| Formula | Space group | Functional | Bulk elastic modulus [GPa] |
|---|---|---|---|
| hexagonal CsZnSb | P-6m2, no. 187 | r2SCAN+rVV10 | 29 |